non-crystalline GeS2, one triplet O2 molecule, at one cell's lowest site, centred 3.74 Å from the nearest atom of the undisturbed glass, closest contact O to S 3.37 Å, at rest; r2SCAN+rVV10 (remark: a learned potential made the glass; the search can miss sites where the gas takes an electron or reacts); rigid-host harmonic ω_max of the guest 1620 cm⁻¹; 2nd highest harmonic frequency of the guest (host atoms fixed) 50 cm⁻¹; harmonic wavenumber ν̃ of the 3rd highest guest mode in a rigid glass matrix 50 cm⁻¹; 4th highest harmonic frequency from the guest-only partial Hessian 40 cm⁻¹; 5th highest harmonic frequency from the guest-only partial Hessian 30 cm⁻¹